{"compound": "trigonal Pd₂Al₃", "space_group": "No. 164", "system": "decohesion between adjacent (01-12) planes, D5₁₃, cleaved between planes 1.93 Å apart, Pd and Al outermost on both faces", "method": "PBEsol on rescaled r2SCAN geometries", "remark": "not checked against measurements; the indices depend on the axes' setting, which may be turned 180° about c from the usual one", "work of cleavage into two relaxed (1×1) surfaces [J m⁻²]": 3.35, "rigid W_sep (both faces together, unrelaxed) [J m⁻²]": 3.45, "σ_max of the rigid traction–separation curve (estimated at the r²SCAN peak position) [GPa]": 22.3}
{"compound": "cubic Ir", "space_group": "No. 225", "system": "cleavage along a (111) plane doped with Zr at Ir sites, zirconium sheet concentration 3.91/nm², equivalent to 1 in every 4 primitive planar cells, neutral supercell, split at an interlayer distance of 2.22 Å", "method": "PBEsol on rescaled r2SCAN geometries", "remark": "not checked against measurements", "relaxed work of separation W_sep (both surfaces combined) [J m⁻²]": 5.10}
{"compound": "cubic Cu", "space_group": "No. 225", "system": "(100) cleavage through a layer of interstitial H, hydrogen sheet concentration 3.92/nm², equivalent to 1 in every 4 primitive planar cells, neutral supercell, split at an interlayer distance of 1.79 Å", "method": "PBEsol on rescaled r2SCAN geometries", "remark": "not checked against measurements", "relaxed work of separation W_sep (both surfaces combined) [J m⁻²]": 3.25}
{"compound": "hexagonal Ru", "space_group": "No. 194", "system": "cleavage along a (0001) plane doped with Fe at Ru sites, iron sheet concentration 3.95/nm², equivalent to 1 in every 4 primitive planar cells, neutral supercell, split at an interlayer distance of 2.13 Å", "method": "RPBE on rescaled r2SCAN geometries", "remark": "not checked against measurements", "relaxed work of separation W_sep (both surfaces combined) [J m⁻²]": 4.68}